Simulation summary

Compound  Space group  System  Functional  Remark  Result
Ru  P6₃/mmc  freestanding 0.68 nm (112̄0) film, 5-atomic-layer slab, ordered Cl adsorption on the top side at a coverage of 5 × 10¹⁴ atoms/cm², conduction along [0001] at 300 K  PBEsol on rescaled r2SCAN geometries  not checked against measurements; functionals differ widely on its moments  ballistic conductance per unit width at E − EF = -0.2 eV 8.11 G₀/nm; ballistic conductance per unit width at E − EF = -0.1 eV 8.89 G₀/nm; ballistic conductance per unit width at E − EF = +0.1 eV 9.07 G₀/nm; ballistic conductance per unit width at E − EF = +0.2 eV 10.0 G₀/nm
Ag interstitial in a-Si₃N₄  -  EF at midgap  r2SCAN+rVV10 on r2SCAN geometries  not checked against measurements; a learned potential made the glass; the guest binds to a flaw of the glass in some cells  charge state with the lowest formation energy 1 e